Relaxed structures from a DFT study of interstitial B at the Si core of the basal 30° Shockley partial in SiC (P63mc)

They can include metastable forms and reference structures, such as a clean host or a free molecule. Learned potentials proposed many of the starting structures, and made any amorphous part.

The defect in the perfect supercell (BC448Si448, charge -1), relaxed in r2SCAN:
897
Lattice="18.6574 -20.1532 -1.5388 18.6574 20.1532 1.5388 0 0 12.3107" pbc="T T T"
Si 17.779 -17.659 -0.027
C 17.768 -15.744 -0.004
Si 15.994 -15.118 -0.001
Si 21.319 -15.121 -0.005
C 15.992 -13.224 -0.001
C 21.323 -13.227 -0.002
Si 14.216 -12.595 -0.001
Si 19.545 -12.598 -0.003
Si 24.876 -12.594 0
C 14.215 -10.699 0
C 19.546 -10.7 -0.001
C 24.877 -10.699 -0.001
Si 10.661 -10.076 0
Si 15.993 -10.077 -0.001
Si 21.322 -10.078 -0.001
Si 26.653 -10.077 -0.001
C 10.662 -8.188 0.001
C 15.993 -8.188 0
C 21.322 -8.188 -0.001
C 26.652 -8.188 -0.002
Si 7.108 -7.557 0.002
Si 12.439 -7.557 0.001
Si 17.769 -7.558 -0.001
Si 23.099 -7.558 -0.002
Si 28.429 -7.557 -0.003
C 7.111 -5.663 0.004
C 12.441 -5.662 0.001
C 17.77 -5.663 -0.001
C 23.098 -5.663 -0.002
C 28.427 -5.662 -0.004
Si 5.331 -5.037 0.006
Si 10.664 -5.039 0.002
Si 15.993 -5.04 0
Si 21.322 -5.04 -0.002
Si 26.651 -5.039 -0.003
Si 31.983 -5.036 -0.006
C 10.667 -3.15 0.003
C 15.994 -3.151 0
C 21.321 -3.151 -0.001
C 26.648 -3.15 -0.003
C 5.335 -3.148 0.005
C 31.972 -3.146 -0.007
Si 3.552 -2.503 0.018
Si 8.89 -2.519 0.004
Si 14.218 -2.52 0.001
Si 19.545 -2.521 -0.001
Si 24.873 -2.52 -0.002
Si 30.198 -2.516 -0.004
C 3.557 -0.609 -0.002
C 8.891 -0.624 0.004
C 14.218 -0.626 0.001
C 19.545 -0.626 0
C 24.871 -0.625 -0.002
C 30.192 -0.622 -0.004
C 35.347 -0.494 0.005
Si 5.333 0.003 0.004
Si 10.665 -0.001 0.002
Si 15.993 -0.002 0
Si 21.321 -0.003 -0.001
Si 16.674 17.779 1.436
C 18.656 -18.258 1.538
Si 20.432 -17.636 1.535
C 15.096 -15.722 1.543
C 20.434 -15.737 1.538
Si 18.654 -15.12 1.532
C 13.323 -13.221 1.538
C 18.657 -13.225 1.536
C 23.989 -13.225 1.538
Si 16.881 -12.595 1.537
Si 22.21 -12.597 1.537
C 11.549 -10.699 1.539
C 16.881 -10.699 1.538
C 22.211 -10.7 1.537
Si 13.327 -10.076 1.538
Si 18.658 -10.078 1.537
Si 23.987 -10.077 1.538
C 7.998 -8.19 1.541
C 13.328 -8.187 1.539
C 18.657 -8.188 1.538
C 23.987 -8.188 1.537
C 29.317 -8.189 1.536
Si 9.774 -7.557 1.54
Si 15.104 -7.557 1.539
Si 20.434 -7.558 1.538
Si 25.764 -7.558 1.536
C 9.777 -5.663 1.541
C 15.105 -5.662 1.539
C 20.434 -5.663 1.537
C 25.762 -5.663 1.536
C 31.092 -5.663 1.533
Si 8 -5.039 1.543
Si 13.329 -5.039 1.54
Si 18.658 -5.04 1.538
Si 23.986 -5.04 1.536
Si 29.317 -5.038 1.535
C 8.006 -3.15 1.543
C 13.33 -3.151 1.54
C 18.657 -3.151 1.538
C 23.985 -3.151 1.536
C 29.311 -3.15 1.535
Si 6.227 -2.518 1.548
Si 11.554 -2.52 1.541
Si 16.881 -2.521 1.539
Si 22.209 -2.521 1.537
Si 27.537 -2.519 1.536
Si 32.867 -2.512 1.537
C 6.228 -0.622 1.543
C 11.554 -0.625 1.541
C 16.881 -0.626 1.539
C 22.208 -0.626 1.538
C 27.533 -0.624 1.536
Si 8.001 0 1.542
Si 13.329 -0.002 1.54
Si 18.657 -0.003 1.538
Si 23.985 -0.002 1.537
Si 29.311 0.001 1.536
C 2.672 1.894 1.541
C 8.002 1.889 1.541
C 13.329 1.886 1.539
C 18.657 1.885 1.538
C 23.985 1.886 1.537
C 29.313 1.89 1.536
Si 4.442 2.522 1.538
Si 9.776 2.519 1.54
Si 15.105 2.517 1.539
Si 20.434 2.516 1.538
Si 25.763 2.518 1.537
Si 31.093 2.522 1.536
C 4.445 4.418 1.538
C 9.776 4.414 1.539
C 15.104 4.41 1.538
C 20.434 4.41 1.538
C 25.763 4.413 1.537
C 31.092 4.418 1.537
Si 7.998 5.038 1.539
Si 13.327 5.035 1.538
Si 18.657 5.033 1.538
Si 23.988 5.035 1.538
Si 29.318 5.039 1.537
C 7.997 6.928 1.538
C 13.325 6.922 1.538
C 18.657 6.919 1.539
C 23.988 6.923 1.539
C 29.317 6.928 1.538
Si 11.549 7.556 1.538
Si 16.88 7.55 1.538
Si 22.212 7.552 1.539
Si 27.541 7.558 1.538
C 16.879 9.441 1.538
C 22.213 9.444 1.54
C 11.548 9.45 1.537
C 27.542 9.452 1.54
Si 13.325 10.073 1.537
Si 18.657 10.064 1.539
Si 23.988 10.073 1.54
C 18.658 11.95 1.54
C 13.323 11.961 1.536
C 23.99 11.961 1.54
Si 15.103 12.588 1.537
Si 20.457 12.556 1.543
C 20.48 14.424 1.549
C 15.1 14.483 1.535
C 0.936 -0.642 1.604
C 32.835 -0.618 1.552
Si 2.671 0.008 1.551
Si 34.595 0.057 1.556
C 34.63 1.93 1.554
Si 18.666 14.928 1.554
B 18.855 16.772 1.858
C 16.007 17.012 3.048
Si 17.766 -17.629 3.069
C 17.765 -15.732 3.074
Si 15.99 -15.108 3.077
Si 21.321 -15.116 3.075
C 15.991 -13.219 3.077
C 21.323 -13.225 3.076
Si 14.215 -12.592 3.077
Si 19.545 -12.595 3.074
Si 24.876 -12.596 3.077
C 14.215 -10.697 3.077
C 19.546 -10.699 3.076
C 24.876 -10.7 3.076
Si 10.661 -10.076 3.078
Si 15.992 -10.076 3.077
Si 21.322 -10.078 3.076
Si 26.652 -10.077 3.076
C 10.663 -8.188 3.079
C 15.993 -8.187 3.077
C 21.322 -8.188 3.076
C 26.652 -8.189 3.075
Si 7.112 -7.559 3.082
Si 12.44 -7.557 3.078
Si 17.769 -7.558 3.077
Si 23.099 -7.558 3.076
Si 28.429 -7.557 3.075
C 7.12 -5.666 3.085
C 12.442 -5.663 3.079
C 17.77 -5.663 3.077
C 23.098 -5.663 3.075
C 28.427 -5.663 3.073
Si 5.345 -5.039 3.089
Si 10.665 -5.039 3.08
Si 15.993 -5.04 3.078
Si 21.322 -5.04 3.076
Si 26.651 -5.039 3.074
Si 31.983 -5.038 3.072
C 5.381 -3.153 3.109
C 10.669 -3.151 3.081
C 15.994 -3.151 3.078
C 21.321 -3.151 3.076
C 26.648 -3.151 3.074
C 31.978 -3.151 3.072
Si 3.62 -2.514 3.121
Si 8.892 -2.519 3.083
Si 14.218 -2.52 3.079
Si 19.545 -2.521 3.077
Si 24.873 -2.52 3.075
Si 30.202 -2.517 3.073
C 3.581 -0.62 3.092
C 8.892 -0.624 3.081
C 14.218 -0.626 3.079
C 19.544 -0.626 3.077
C 24.871 -0.625 3.076
C 30.189 -0.622 3.079
C 35.533 -0.607 3.066
Si 0.011 0.008 3.074
Si 5.344 0.003 3.087
Si 10.666 -0.001 3.08
Si 15.993 -0.003 3.078
Si 21.321 -0.003 3.076
Si 26.648 -0.001 3.075
Si 31.965 0.004 3.082
C 5.338 1.893 3.08
C 10.666 1.888 3.079
C 15.993 1.885 3.078
C 21.321 1.886 3.077
C 26.649 1.888 3.075
C 31.975 1.896 3.079
Si 7.111 2.521 3.079
Si 12.44 2.518 3.078
Si 17.769 2.516 3.077
Si 23.098 2.517 3.076
Si 28.427 2.52 3.075
Si 33.754 2.54 3.083
C 7.111 4.416 3.078
C 12.44 4.412 3.078
C 17.769 4.409 3.077
C 23.099 4.411 3.077
C 28.427 4.415 3.076
Si 5.33 5.038 3.077
Si 10.662 5.037 3.078
Si 15.992 5.034 3.077
Si 21.323 5.034 3.077
Si 26.652 5.037 3.076
Si 31.98 5.044 3.077
C 10.662 6.926 3.077
C 15.991 6.921 3.077
C 21.323 6.92 3.078
C 26.652 6.926 3.077
Si 8.884 7.558 3.077
Si 14.213 7.552 3.077
Si 19.546 7.55 3.078
Si 24.876 7.556 3.078
Si 30.206 7.56 3.077
C 14.21 9.443 3.076
C 19.547 9.441 3.079
C 24.877 9.45 3.079
C 8.884 9.453 3.076
Si 10.66 10.076 3.076
Si 15.987 10.063 3.076
Si 21.326 10.063 3.084
Si 26.653 10.076 3.079
C 15.982 11.942 3.076
C 21.332 11.943 3.09
Si 12.437 12.596 3.074
Si 17.759 12.556 3.097
Si 23.107 12.59 3.084
C 17.75 14.425 3.117
C 23.117 14.479 3.09
Si 16 15.115 3.065
Si 21.342 15.107 3.09
C 21.447 16.991 3.147
Si 19.699 17.63 3.315
Si 18.657 -20.145 4.605
C 18.652 -18.254 4.611
Si 20.432 -17.632 4.615
C 15.098 -15.732 4.613
C 20.433 -15.734 4.615
Si 18.655 -15.11 4.612
C 13.325 -13.222 4.615
C 18.658 -13.22 4.614
C 23.989 -13.225 4.615
Si 16.881 -12.591 4.615
Si 22.21 -12.595 4.615
C 11.549 -10.699 4.617
C 16.881 -10.696 4.616
C 22.211 -10.699 4.615
Si 13.327 -10.075 4.616
Si 18.658 -10.077 4.615
Si 23.987 -10.077 4.615
C 8 -8.19 4.62
C 13.328 -8.187 4.617
C 18.658 -8.187 4.616
C 23.987 -8.188 4.614
C 29.317 -8.189 4.614
Si 9.776 -7.557 4.619
Si 15.105 -7.557 4.617
Si 20.434 -7.558 4.615
Si 25.763 -7.558 4.614
C 9.781 -5.664 4.621
C 15.106 -5.663 4.617
C 20.434 -5.663 4.615
C 25.762 -5.663 4.613
C 31.091 -5.664 4.61
Si 8.005 -5.039 4.623
Si 13.329 -5.039 4.618
Si 18.658 -5.04 4.616
Si 23.986 -5.04 4.614
Si 29.316 -5.039 4.611
C 8.019 -3.151 4.63
C 13.331 -3.151 4.618
C 18.657 -3.151 4.616
C 23.983 -3.151 4.613
C 29.311 -3.151 4.61
Si 6.248 -2.517 4.636
Si 11.555 -2.52 4.62
Si 16.881 -2.521 4.617
Si 22.208 -2.521 4.614
Si 27.536 -2.519 4.612
Si 32.87 -2.517 4.609
C 0.891 -0.619 4.624
C 6.237 -0.622 4.625
C 11.556 -0.625 4.618
C 16.881 -0.626 4.617
C 22.207 -0.626 4.615
C 27.531 -0.624 4.615
C 32.865 -0.621 4.612
Si 2.671 0 4.619
Si 8.006 0.001 4.622
Si 13.33 -0.002 4.618
Si 18.657 -0.003 4.616
Si 23.984 -0.002 4.614
Si 29.308 0.001 4.615
Si 34.648 0.005 4.61
C 2.667 1.891 4.617
C 8.003 1.89 4.619
C 13.33 1.887 4.617
C 18.657 1.885 4.616
C 23.985 1.887 4.615
C 29.31 1.89 4.615
C 34.643 1.896 4.615
Si 4.443 2.519 4.617
Si 9.776 2.52 4.618
Si 15.105 2.517 4.617
Si 20.434 2.516 4.616
Si 25.762 2.519 4.614
Si 31.089 2.523 4.614
C 4.443 4.416 4.617
C 9.775 4.415 4.617
C 15.104 4.411 4.616
C 20.434 4.41 4.616
C 25.763 4.413 4.615
C 31.09 4.419 4.615
Si 7.997 5.038 4.617
Si 13.327 5.035 4.617
Si 18.657 5.033 4.616
Si 23.988 5.035 4.616
Si 29.316 5.04 4.615
C 7.997 6.928 4.616
C 13.326 6.923 4.616
C 18.657 6.92 4.617
C 23.988 6.923 4.617
C 29.316 6.929 4.616
Si 11.55 7.557 4.616
Si 16.88 7.551 4.617
Si 22.212 7.551 4.619
Si 27.541 7.558 4.616
C 16.88 9.443 4.616
C 22.214 9.443 4.622
C 11.549 9.451 4.615
C 27.542 9.453 4.617
Si 13.326 10.075 4.614
Si 18.661 10.062 4.621
Si 23.99 10.073 4.62
C 18.662 11.943 4.627
C 13.325 11.963 4.614
C 23.994 11.959 4.623
Si 15.103 12.595 4.612
Si 20.436 12.589 4.62
C 15.102 14.492 4.608
C 20.438 14.486 4.623
Si 18.656 15.107 4.631
Si 16.892 17.651 4.606
C 18.654 16.991 4.727
Si 17.761 -17.614 6.146
C 17.762 -15.722 6.148
Si 15.988 -15.105 6.15
C 28.425 -5.664 6.149
Si 31.981 -5.038 6.149
C 26.645 -3.151 6.149
C 31.975 -3.15 6.145
Si 30.2 -2.518 6.148
Si 31.98 0.003 6.15
Si 15.992 15.117 6.149
C 15.988 17.006 6.142
Si 21.321 -15.113 6.155
C 15.99 -13.217 6.152
C 21.323 -13.223 6.153
Si 14.214 -12.591 6.154
Si 19.545 -12.595 6.154
Si 24.876 -12.594 6.154
C 14.214 -10.697 6.155
C 19.546 -10.699 6.154
C 24.876 -10.699 6.153
Si 10.662 -10.076 6.156
Si 15.992 -10.076 6.155
Si 21.322 -10.078 6.154
Si 26.652 -10.077 6.154
C 10.664 -8.188 6.157
C 15.993 -8.187 6.155
C 21.322 -8.188 6.154
C 26.651 -8.189 6.153
Si 7.11 -7.557 6.159
Si 12.44 -7.557 6.157
Si 17.77 -7.558 6.155
Si 23.099 -7.558 6.153
Si 28.428 -7.558 6.152
C 7.113 -5.663 6.16
C 12.443 -5.663 6.157
C 17.77 -5.663 6.155
C 23.098 -5.663 6.153
Si 5.335 -5.037 6.163
Si 10.667 -5.039 6.159
Si 15.993 -5.04 6.156
Si 21.322 -5.04 6.154
Si 26.65 -5.039 6.151
C 10.672 -3.151 6.162
C 15.994 -3.151 6.156
C 21.321 -3.151 6.154
C 5.345 -3.149 6.168
Si 3.567 -2.516 6.171
Si 8.898 -2.518 6.165
Si 14.218 -2.52 6.157
Si 19.545 -2.521 6.155
Si 24.871 -2.52 6.151
C 3.566 -0.621 6.159
C 8.898 -0.624 6.159
C 14.218 -0.626 6.157
C 19.544 -0.626 6.155
C 24.869 -0.625 6.153
C 30.198 -0.623 6.151
C 35.534 -0.619 6.15
Si 5.339 0.001 6.159
Si 10.669 0 6.158
Si 15.993 -0.003 6.156
Si 21.321 -0.003 6.154
Si 26.644 0 6.152
C 5.336 1.891 6.157
C 10.667 1.889 6.156
C 15.993 1.886 6.155
C 21.321 1.885 6.154
C 26.647 1.888 6.153
C 31.976 1.893 6.151
Si 7.11 2.52 6.157
Si 12.441 2.518 6.156
Si 17.769 2.516 6.155
Si 23.098 2.517 6.154
Si 28.424 2.521 6.152
Si 33.757 2.524 6.151
C 7.11 4.416 6.155
C 12.44 4.412 6.155
C 17.769 4.41 6.155
C 23.099 4.411 6.154
C 28.426 4.416 6.153
Si 5.33 5.038 6.155
Si 10.663 5.038 6.155
Si 15.992 5.034 6.155
Si 21.323 5.033 6.155
Si 26.651 5.038 6.154
Si 31.981 5.042 6.153
C 10.662 6.926 6.155
C 15.991 6.921 6.155
C 21.323 6.92 6.156
C 26.652 6.926 6.155
Si 8.884 7.558 6.154
Si 14.215 7.555 6.154
Si 19.547 7.551 6.157
Si 24.876 7.556 6.156
Si 30.206 7.559 6.155
C 14.214 9.449 6.153
C 19.549 9.441 6.159
C 24.878 9.45 6.158
C 8.884 9.452 6.154
Si 10.661 10.076 6.154
Si 15.991 10.073 6.154
Si 21.324 10.072 6.158
Si 26.654 10.076 6.157
C 15.99 11.959 6.153
C 21.326 11.96 6.16
Si 12.437 12.596 6.152
Si 17.768 12.589 6.16
Si 23.102 12.595 6.159
C 17.766 14.477 6.165
C 23.106 14.49 6.162
Si 21.327 15.119 6.164
C 21.338 17.007 6.178
Si 19.549 17.64 6.205
Si 18.666 -20.101 7.651
C 18.648 -18.227 7.673
Si 20.434 -17.624 7.694
C 15.097 -15.723 7.685
C 20.435 -15.729 7.691
Si 18.653 -15.117 7.695
C 13.323 -13.221 7.693
C 18.656 -13.223 7.693
C 23.99 -13.222 7.692
Si 16.88 -12.594 7.693
Si 22.21 -12.596 7.694
C 11.549 -10.699 7.695
C 16.88 -10.698 7.693
C 22.211 -10.7 7.693
Si 13.327 -10.076 7.695
Si 18.658 -10.077 7.694
Si 23.987 -10.077 7.693
C 7.998 -8.189 7.697
C 13.328 -8.187 7.695
C 18.658 -8.188 7.694
C 23.987 -8.188 7.692
C 29.315 -8.19 7.691
Si 9.775 -7.557 7.696
Si 15.105 -7.557 7.695
Si 20.434 -7.558 7.693
Si 25.763 -7.558 7.692
C 9.777 -5.663 7.697
C 15.106 -5.663 7.695
C 20.434 -5.663 7.693
C 25.762 -5.663 7.691
C 31.087 -5.666 7.685
Si 8 -5.038 7.699
Si 13.33 -5.039 7.696
Si 18.658 -5.04 7.694
Si 23.986 -5.04 7.692
Si 29.313 -5.039 7.687
C 13.332 -3.151 7.697
C 18.658 -3.151 7.694
C 23.984 -3.151 7.691
C 29.302 -3.151 7.682
C 8.005 -3.15 7.702
Si 6.227 -2.517 7.705
Si 11.556 -2.519 7.699
Si 16.882 -2.521 7.695
Si 22.209 -2.521 7.693
Si 27.531 -2.519 7.686
Si 32.864 -2.517 7.682
C 0.888 -0.619 7.664
C 6.238 -0.622 7.694
C 11.556 -0.625 7.697
C 16.881 -0.626 7.695
C 22.207 -0.626 7.693
C 27.53 -0.624 7.688
C 32.864 -0.62 7.687
Si 2.669 0.001 7.693
Si 8.007 0.001 7.696
Si 13.33 -0.002 7.696
Si 18.657 -0.003 7.694
Si 23.984 -0.002 7.692
Si 29.306 0.002 7.686
Si 34.647 0.005 7.692
C 2.667 1.893 7.694
C 8.003 1.89 7.695
C 13.33 1.887 7.695
C 18.657 1.885 7.694
C 23.985 1.886 7.693
C 29.31 1.891 7.689
C 34.642 1.898 7.687
Si 4.443 2.521 7.696
Si 9.777 2.52 7.695
Si 15.105 2.517 7.694
Si 20.434 2.516 7.693
Si 25.762 2.519 7.692
Si 31.089 2.524 7.688
C 4.444 4.418 7.694
C 9.776 4.415 7.694
C 15.104 4.411 7.694
C 20.434 4.409 7.694
C 25.763 4.413 7.693
C 31.09 4.42 7.69
Si 7.997 5.039 7.694
Si 13.327 5.036 7.694
Si 18.657 5.033 7.694
Si 23.987 5.036 7.694
Si 29.316 5.04 7.692
C 7.997 6.928 7.693
C 13.326 6.924 7.693
C 18.657 6.919 7.694
C 23.988 6.924 7.694
C 29.317 6.929 7.693
Si 11.55 7.557 7.693
Si 16.88 7.553 7.693
Si 22.212 7.554 7.694
Si 27.541 7.558 7.694
C 16.881 9.447 7.693
C 22.213 9.448 7.696
C 11.549 9.451 7.692
C 27.542 9.452 7.696
Si 13.326 10.075 7.692
Si 18.659 10.07 7.695
Si 23.989 10.075 7.696
C 13.325 11.962 7.691
C 18.659 11.956 7.696
C 23.991 11.963 7.698
Si 15.103 12.596 7.691
Si 20.435 12.595 7.698
C 15.099 14.49 7.688
C 20.435 14.489 7.701
Si 18.653 15.112 7.7
C 18.652 16.997 7.706
Si 16.876 17.637 7.688
Si 17.777 -17.654 9.25
C 17.767 -15.741 9.232
Si 15.994 -15.117 9.23
Si 21.321 -15.119 9.236
C 15.991 -13.223 9.231
C 21.323 -13.225 9.233
Si 14.216 -12.595 9.232
Si 19.545 -12.597 9.233
Si 24.876 -12.594 9.232
C 14.215 -10.699 9.233
C 19.546 -10.7 9.232
C 24.876 -10.699 9.232
Si 10.661 -10.076 9.234
Si 15.993 -10.077 9.233
Si 21.322 -10.078 9.232
Si 26.652 -10.077 9.231
C 10.663 -8.188 9.235
C 15.993 -8.187 9.233
C 21.322 -8.188 9.232
C 26.652 -8.188 9.231
Si 7.108 -7.557 9.236
Si 12.439 -7.557 9.234
Si 17.769 -7.558 9.233
Si 23.099 -7.558 9.231
Si 28.429 -7.557 9.23
C 7.11 -5.663 9.237
C 12.441 -5.662 9.235
C 17.77 -5.663 9.233
C 23.098 -5.663 9.231
C 28.426 -5.663 9.228
Si 5.331 -5.038 9.24
Si 10.664 -5.039 9.236
Si 15.994 -5.04 9.233
Si 21.322 -5.04 9.232
Si 26.651 -5.039 9.229
Si 31.976 -5.04 9.222
C 5.336 -3.151 9.243
C 10.668 -3.15 9.237
C 15.995 -3.151 9.234
C 21.321 -3.151 9.232
C 26.647 -3.15 9.229
C 31.947 -3.153 9.205
Si 3.56 -2.511 9.247
Si 8.89 -2.518 9.239
Si 14.219 -2.52 9.235
Si 19.545 -2.521 9.232
Si 24.872 -2.52 9.23
Si 30.186 -2.517 9.217
C 3.588 -0.618 9.221
C 8.892 -0.623 9.237
C 14.218 -0.625 9.235
C 19.545 -0.626 9.233
C 24.871 -0.625 9.231
C 30.185 -0.622 9.221
C 35.538 -0.605 9.237
Si 5.349 0.004 9.229
Si 10.666 -0.001 9.236
Si 15.993 -0.002 9.234
Si 21.321 -0.003 9.232
Si 26.647 -0.001 9.229
Si 31.961 0.006 9.217
C 5.34 1.895 9.234
C 10.666 1.888 9.234
C 15.993 1.886 9.233
C 21.321 1.885 9.232
C 26.649 1.888 9.23
C 31.974 1.897 9.223
Si 7.112 2.522 9.233
Si 12.44 2.518 9.233
Si 17.769 2.516 9.233
Si 23.098 2.517 9.232
Si 28.427 2.52 9.23
Si 33.754 2.539 9.221
C 7.112 4.417 9.232
C 12.44 4.412 9.233
C 17.769 4.409 9.233
C 23.099 4.411 9.232
C 28.427 4.415 9.231
Si 5.333 5.043 9.232
Si 10.662 5.037 9.233
Si 15.992 5.035 9.232
Si 21.322 5.034 9.232
Si 26.652 5.037 9.232
Si 31.981 5.044 9.229
C 10.662 6.926 9.232
C 15.991 6.922 9.232
C 21.323 6.92 9.232
C 26.652 6.926 9.233
Si 8.884 7.558 9.232
Si 14.215 7.555 9.232
Si 19.547 7.551 9.232
Si 24.877 7.556 9.233
Si 30.206 7.56 9.233
C 14.214 9.448 9.231
C 19.548 9.442 9.232
C 8.883 9.452 9.231
C 24.878 9.451 9.234
Si 10.66 10.075 9.231
Si 15.991 10.072 9.231
Si 21.324 10.072 9.234
Si 26.654 10.076 9.234
C 15.99 11.957 9.23
C 21.324 11.96 9.235
Si 12.435 12.594 9.228
Si 17.767 12.59 9.232
Si 23.1 12.596 9.236
C 17.763 14.48 9.233
C 23.101 14.491 9.239
Si 15.988 15.118 9.229
Si 21.321 15.118 9.241
C 15.982 17.008 9.224
C 21.328 17.008 9.244
Si 19.541 17.635 9.207
C 0.988 -0.497 10.624
Si 32.82 -2.518 10.735
C 32.83 -0.62 10.745
Si 2.709 0.055 10.744
C 18.647 16.985 10.704
C 18.653 -18.328 10.767
Si 20.407 -17.661 10.771
C 15.098 -15.729 10.769
C 20.432 -15.745 10.771
Si 18.656 -15.123 10.77
C 13.324 -13.222 10.771
C 18.657 -13.226 10.77
C 23.99 -13.222 10.772
Si 16.881 -12.597 10.77
Si 22.21 -12.596 10.771
C 11.549 -10.699 10.772
C 16.88 -10.699 10.771
C 22.211 -10.7 10.771
Si 13.327 -10.077 10.772
Si 18.657 -10.078 10.771
Si 23.987 -10.077 10.771
C 7.997 -8.189 10.774
C 13.328 -8.188 10.773
C 18.657 -8.188 10.771
C 23.987 -8.188 10.77
C 29.317 -8.189 10.769
Si 9.774 -7.557 10.774
Si 15.104 -7.558 10.772
Si 20.434 -7.558 10.771
Si 25.764 -7.558 10.77
C 9.776 -5.662 10.774
C 15.105 -5.663 10.772
C 20.434 -5.663 10.771
C 25.762 -5.663 10.769
C 31.091 -5.663 10.766
Si 7.998 -5.038 10.776
Si 13.329 -5.039 10.773
Si 18.658 -5.04 10.771
Si 23.986 -5.04 10.77
Si 29.316 -5.037 10.767
C 13.331 -3.151 10.774
C 18.658 -3.151 10.771
C 23.985 -3.151 10.77
C 8.003 -3.15 10.777
C 29.309 -3.149 10.765
Si 6.224 -2.517 10.781
Si 11.554 -2.519 10.775
Si 16.882 -2.521 10.772
Si 22.209 -2.521 10.77
Si 27.535 -2.519 10.768
C 6.228 -0.622 10.776
C 11.555 -0.625 10.774
C 16.881 -0.626 10.772
C 22.208 -0.626 10.771
C 27.532 -0.624 10.768
Si 8.001 0.001 10.776
Si 13.329 -0.002 10.773
Si 18.657 -0.003 10.772
Si 23.985 -0.002 10.77
Si 29.31 0.001 10.766
Si 34.597 0.053 10.752
C 2.69 1.928 10.769
C 8.002 1.89 10.773
C 13.329 1.887 10.772
C 18.657 1.885 10.771
C 23.985 1.886 10.77
C 29.313 1.89 10.768
C 34.63 1.927 10.751
Si 4.453 2.538 10.774
Si 9.775 2.519 10.773
Si 15.105 2.517 10.772
Si 20.434 2.516 10.771
Si 25.763 2.518 10.77
Si 31.093 2.522 10.767
C 4.452 4.429 10.772
C 9.776 4.414 10.772
C 15.104 4.411 10.771
C 20.434 4.41 10.771
C 25.764 4.413 10.771
C 31.092 4.418 10.769
Si 7.997 5.039 10.772
Si 13.327 5.035 10.771
Si 18.657 5.033 10.771
Si 23.988 5.035 10.771
Si 29.318 5.039 10.77
C 7.997 6.928 10.771
C 13.326 6.923 10.77
C 18.657 6.92 10.771
C 23.988 6.923 10.771
C 29.317 6.928 10.771
Si 11.549 7.556 10.771
Si 16.88 7.552 10.771
Si 22.212 7.552 10.77
Si 27.541 7.558 10.772
C 16.88 9.444 10.77
C 22.214 9.443 10.77
C 11.548 9.45 10.77
C 27.542 9.452 10.773
Si 13.325 10.073 10.77
Si 18.659 10.065 10.769
Si 23.988 10.075 10.773
C 18.66 11.946 10.766
C 13.322 11.961 10.768
C 23.99 11.963 10.774
Si 15.1 12.591 10.766
Si 20.434 12.588 10.775
C 15.093 14.482 10.762
C 20.433 14.484 10.778
Si 18.655 15.107 10.77
Si 16.876 17.648 10.772
Si 19.555 17.777 12.107
Si 26.648 -0.001 12.308
Si 31.973 0.001 12.304
C 5.339 1.894 12.312
C 10.665 1.888 12.312
C 15.993 1.886 12.311
C 21.322 1.886 12.31
C 26.649 1.888 12.308
C 31.977 1.892 12.307
Si 7.111 2.521 12.313
Si 12.44 2.518 12.311
Si 17.769 2.516 12.31
Si 23.098 2.517 12.309
Si 28.428 2.52 12.308
Si 33.757 2.53 12.308
C 7.112 4.417 12.311
C 12.44 4.412 12.31
C 17.769 4.409 12.31
C 23.099 4.411 12.31
C 28.428 4.415 12.309
Si 5.333 5.042 12.312
Si 10.662 5.037 12.311
Si 15.992 5.034 12.31
Si 21.323 5.034 12.31
Si 26.653 5.037 12.309
Si 31.983 5.041 12.308
C 10.661 6.926 12.31
C 15.991 6.921 12.31
C 21.323 6.92 12.31
C 26.652 6.926 12.31
Si 8.884 7.558 12.31
Si 14.213 7.553 12.31
Si 19.546 7.55 12.31
Si 24.876 7.556 12.31
Si 30.207 7.559 12.31
C 14.211 9.444 12.309
C 19.547 9.441 12.31
C 24.877 9.45 12.311
C 8.884 9.453 12.309
Si 10.66 10.076 12.309
Si 15.988 10.065 12.309
Si 21.326 10.062 12.308
Si 26.653 10.076 12.312
C 15.983 11.947 12.307
C 21.329 11.942 12.305
Si 12.437 12.596 12.307
Si 17.759 12.567 12.297
Si 23.099 12.596 12.313
C 17.751 14.448 12.289
C 23.097 14.493 12.315
Si 15.981 15.108 12.303
Si 21.31 15.115 12.322
C 15.909 16.986 12.255
C 21.293 17.013 12.329
C 18.416 17.959 13.464
Si 18.629 19.847 13.807
